Task: estimate the r2SCAN with HSE06 band edges result for the point defect Sn_Ga in RuGa2 in Fddd, #70 (in the growth that favours it most).
Answer: E_form at the VBM (q = +1) 0.78 eV and E_form at the VBM (q = 0) 1.35 eV

Task: estimate the r2SCAN with HSE06 band edges result for Ni on Si's site in zinc-blende GeSi in F-43m (in the growth that favours it most) (remark: further charges may be stable).
Answer: E_form at the VBM (q = 0) 2.48 eV, E_form at the VBM (q = -1) 3.07 eV, E_form at the VBM (q = -2) 4.14 eV and E_form at the VBM (q = -3) 5.57 eV